{"compound": "(101) surface of α-cristobalite SiO₂ with a single-silanol density of 4.9 nm⁻²", "system": "V atom (in Cl2H2NV; bonded to N and 2 Cl, and to O of the surface) of the adsorbed product of the step O-VCl3* + NH3 → O-VCl2(NH2)* + HCl (earlier: VCl4 binds at O-H and loses Cl as HCl), adsorption density 0.61 nm⁻²", "method": "r2SCAN ΔSCF on r2SCAN+rVV10 geometries", "remark": "its lab check passed, but had no case like this; its calibration, in a metal, may not carry over; the product may have lower forms; less sure, as electrons probably drifted into a level that the hole pulls down; about the mean of a spin-split line; less sure for a transition metal in a compound", "V 2p3/2 BE (vs. E_vac of the adsorbate-free surface, one-point calibration to experiment) [eV]": 522.14}